formula & system & method & remark & defect level (+2/+1) above E$_{V}$ of 4H-SiC [eV] & defect level (+1/0) above E$_{V}$ of 4H-SiC [eV] & defect level (0/-1) above E$_{V}$ of 4H-SiC [eV] \\
\hline
interstitial C near the interface between nitrided SiO$_{2}$ and the polar faces of 4H-SiC & 5.4 Å into the 4H-SiC from interface 2, the C face, (000-1), of 4H-SiC against nitrided SiO2, bonded to 1 C + 2 Si at charge +2, bonded to 4 Si at charge -2 & TASK & one site in one model; the same calculation in HSE06 missed its lab check & 0.61 & 1.28 & 2.48 \\